Calculated properties

Calculations on orthorhombic ordered Ba1.5Sr0.5Si3 (No. 38) with DFT (LDA) (remark: doubtful: it includes the strain energy of another functional's geometry) yield an enthalpy of mixing ΔH_mix from the Cmcm end members Sr2Si3 and Ba2Si3 of 0.173 meV atom⁻¹.

With OFR2, we obtain for the (100) surface of BaMgO2 (P4/nmm) (9.8 Å film) an electron affinity of 1.1 eV.

Calculations on Ti2NbCo8Al (Fmmm) with DFT (r2SCAN) yield an enthalpy of mixing ΔH_mix from the Pmmm end members Ti3Co8Al and Nb3Co8Al of 54.06 meV atom⁻¹.

Calculations on Ag substituting for Cu (Ag_Cu) (next to 3 Cu and 9 Pt) in trigonal Pt2Cu (No. 156) (1/12 substitution) with DFT (r2SCAN) yield an energy of substitution of 0.3 eV.

With r2SCAN+D3(BJ)-ATM, we obtain for the (100) surface plane of tetragonal Cs2UO4 (No. 139) (thickness t = 4.4 Å) an electron affinity of 1.7 eV.

Calculations on the (010) surface plane of orthorhombic KNaPdS2 (No. 36) (thickness t = 16.5 Å) with hybrid DFT (HSE06) yield an electron affinity of 3.0 eV.

Calculations on Bi substituting for Pt (Bi_Pt) (site 4 of 4) in a sheet of ordered PtS0.75Se1.25 (8.33% Bi doping) with HISS (remark: doubtful) yield an electron affinity of 4.9 eV.

Calculations on In substituting for Zn (In_Zn) in trigonal BaLaAu2Zn2 (No. 164) (1/8 substitution) with r2SCAN+SOC yield an energy of substitution of -0.1 eV.